Calculated properties

We ran DFT-HSE06 on BaRuCoAs2 (I-4m2) (remark: without LO-TO splitting) and found that its maximum zone-center phonon frequency (no LO-TO splitting) is 316 cm^-1.
We ran DFT (LDA) on tetragonal AlIr₂Ti (I4/mmm) (remark: without LO-TO splitting) and found that its maximum zone-center phonon frequency (no LO-TO splitting) is 357 cm^-1.